Computed values

[mBEEF] tetragonal ZrCo3Al2 in No. 123 (remark: doubtful: it includes the strain energy of another functional's geometry): formation energy from the elements = -0.51 eV atom⁻¹
[HSE06 hybrid DFT] Nb2Ga in P-62m: formation energy from the elements = -0.29 eV atom⁻¹
[DFT (PBEsol)] orthorhombic Cd3S2Te in No. 36: calculated energy band gap = 0.92 eV
[DFT (PBEsol)] tetragonal Ta2V in No. 129, with the lattice vectors of Ta2Mo: frequency of the lowest Γ-point optical mode (negative values denote imaginary frequencies) = 51.88 cm-1
[PBEsol+SOC] tetragonal CoPt8 in No. 139, +1.5% equibiaxial strain in (001): calculated energy band gap = 0.00 eV
[SevenNet-0 (machine-learned potential)] trigonal RbPtO6Br in No. 149: cell volume per atom = 16.5 Å^3/atom
[SevenNet-0 (machine-learned potential)] monoclinic Nb2Ti2CN3 in No. 10: cell volume per atom = 10.4 Å^3/atom
[DD-RSH-CAM] monoclinic BeZnAt4 in No. 5: calculated energy band gap = 4.22 eV